With MACE-MPA-0 (machine-learned potential), we obtain for the Au2YbSi2 (1 0 0) surface [I4/mmm] (10.6 Å thick film) a surface energy of 0.91 J/m^2.
With mBEEF, we obtain for the Al2MoW (1 1 0) surface [P4mm] (11.4 Å thick film) an average DOS within approximately ±0.2 eV of the Fermi level of 0.422 states/eV per atom.
With MACE-MPA-0 (machine-learned potential), we obtain for PdPtNi2GeTi [P4mm] an energy of mixing ΔE_mix (reference states: Pd2Ni2GeTi and Pt2Ni2GeTi, both in space group P4mm) of 34.01 meV atom⁻¹.
Calculations on a neutral antimony-site vacancy (site 4 of 4) in Sb2STe2 [Cm] (supercell size: 30 atoms) with HSE06+D3(BJ) yield a computed largest spacing between adjacent energy levels near the Fermi level of 0.471 eV and a computed occupied-unoccupied gap of 0.000 eV.
With optPBE-vdW, we obtain for a (001) film of CeSbTe (about 9 Å thick, with S for the outermost Te) a vacuum work function of 4.43 eV.
Calculations on Ni substituting for Ag in B11 TiAg [P4/nmm] (25% Ni) with HSEsol yield an average DOS within approximately ±0.4 eV of the Fermi level of 0.431 states/eV per atom.
Calculations on the Mo5Ta (11-20) surface [P-3m1] (6.7 Å thick film) with r2SCAN yield a ⟨dNN⟩ of 2.681 angstrom, a slab thickness between the outermost nuclei of 4.518 angstrom and a shortest interatomic contact of 2.645 angstrom.
Calculations on the Bi2ZnF8 (0 1 0) surface [C2/m] (11.0 Å thick film) with PET-MAD-S 1.6 (machine-learned potential) yield a surface energy of 0.47 J/m^2.
With MACE-MPA-0 (machine-learned potential), we obtain for Zn4Sc5La [P4/mmm] a minimum optical phonon frequency ω_min at the Γ point (imaginary modes negative) of 43.58 1/cm.
Calculations on WNb [P4/nmm] with PBEsol yield an average DOS within approximately ±0.2 eV of the Fermi level of 0.577 states/eV per atom and an average Fermi velocity of 7.485 10⁵ m/s.
With r2SCAN+rVV10, we obtain for substitutional yttrium on the tantalum site (site 1 of 2) in 6R-TaSe2 (1 out of 8) (remark: doubtful: the cells may differ in a second way, such as a distortion that only some of them made, so their differences needn't come from the stated change) an average DOS within approximately ±0.4 eV of the Fermi level of 0.425 states/eV per atom.
With HSE12s, we obtain for substitutional calcium on the zinc site in Zn2SiO4 phase II (1 out of 8) a computed largest spacing between adjacent energy levels near the Fermi level of 5.197 eV and a computed occupied-unoccupied gap of 5.197 eV. Measurements on undoped Zn2SiO4 (willemite, R-3) find a band gap of 5.4 eV.
Calculations on Hf substituting for Ti in TiTa2Sb [P42/mmc] (1 in 8) with HSE06 yield an average DOS within approximately ±0.4 eV of the Fermi level of 0.744 states/eV per atom.
Calculations on a neutral magnesium-site vacancy in In9Mg2Sr3 [C2/m] (supercell size: 28 atoms) with HSE06 yield an average DOS within approximately ±0.4 eV of the Fermi level of 0.326 states/eV per atom.
With PBEsol, we obtain for the neutral nitrogen interstitial in Al9NbTi2 [Immm] (supercell size: 36 atoms) an average DOS within approximately ±0.4 eV of the Fermi level of 0.318 states/eV per atom.
Calculations on the In3Se2 (1 0 0) surface [Fdd2] (9.1 Å thick film) with HSEsol yield an average DOS within approximately ±0.2 eV of the Fermi level of 0.305 states/eV per atom.
With r2SCAN, we obtain for a neutral iron-site vacancy (site 1 of 4) in Ni3Fe5B4 [Amm2] (supercell size: 36 atoms) an average DOS within approximately ±0.4 eV of the Fermi level of 0.523 states/eV per atom, a spin polarisation in the vicinity of the Fermi level of -46.95 %, a net spin magnetisation per cell of 35.95 μ_B and a largest on-site spin moment of 2.696 μ_B.
With HSE06, we obtain for substitutional germanium on the silicon site (site 7 of 10) in Sn2Si5 [P1] (1 out of 20) a substitutional energy of -0.03 eV.
Calculations on a neutral titanium-site vacancy in Ti2LaBa2O7 [I4/mmm] (24-atom supercell, elemental reference states) with r2SCAN (remark: doubtful: it includes the strain energy of another functional's geometry) yield an energy of formation of 9.76 eV.
With mBEEF, we obtain for Cu2ScSi2 [I4/mmm] an average DOS within approximately ±0.4 eV of the Fermi level of 0.230 states/eV per atom.
Calculations on the ZnCsAs (0 1 0) surface [C2/m] (10.4 Å thick film) with r2SCAN yield an ionization potential (IP) of 3.52 eV.
Calculations on In2K2I5Br [P1] with r2SCAN yield a formation energy per atom of -1.21 eV per atom.
Calculations on Mn substituting for Mo in scheelite-type BaMoO4 [I41/a] (1 in 4) with r2SCAN+rVV10 (remark: doubtful: it includes the strain energy of another functional's geometry) yield a substitutional energy of 3.53 eV.
With SevenNet-l3i5+D3(BJ) (machine-learned potential), we obtain for substitutional strontium on the barium site (4-fold site) in YBa3Sb3 [C2/c] (1 out of 12) a substitutional energy of 0.06 eV.
With r2SCAN, we obtain for substitutional lutetium on the magnesium site (4-fold site) in Mg3BN3 [P4/mmm] (1 out of 12) a computed largest spacing between adjacent energy levels near the Fermi level of 0.396 eV and a computed occupied-unoccupied gap of 0.000 eV.
With HSE06, we obtain for substitutional zirconium on the gold site in AuPd2 [I4/mmm] (1 out of 9) an average DOS within approximately ±0.4 eV of the Fermi level of 0.612 states/eV per atom.
With r2SCAN+rVV10, we obtain for the (100) surface of Sc2CoSi2 [P4/mbm] (15.2 Å film) a surface energy of 2.04 J/m^2.
Calculations on substitutional gallium on the silicon site in Sr3SiO5 [P4/ncc] (1 out of 4) with r2SCAN+rVV10 yield a net spin magnetisation per cell of 1 μ_B and a largest on-site spin moment of 0.228 μ_B.
With LDA, we obtain for HgZn2CdSe3Te [Cm] (remark: doubtful: it includes the strain energy of another functional's geometry) an energy of mixing ΔE_mix (reference states: CdHg3Se3Te and CdZn3Se3Te, both in space group R3m) of 5.077 meV atom⁻¹.
With HSE06, we obtain for GaNa3I4 [I4/mmm] a computed largest spacing between adjacent energy levels near the Fermi level of 2.768 eV and a computed occupied-unoccupied gap of 2.768 eV.
Calculations on substitutional niobium on the vanadium site in MoV4Zr [F-43m] (1 out of 16) with MACE-MPA-0 (machine-learned potential) yield a substitutional energy of 0.63 eV.
Calculations on β-BiCsS2 with PBEsol yield a computed largest spacing between adjacent energy levels near the Fermi level of 1.471 eV and a computed occupied-unoccupied gap of 1.471 eV. As measured, BiCsS2 (P21/c) has a band gap of 1.43 eV (β, CsSbS2 type).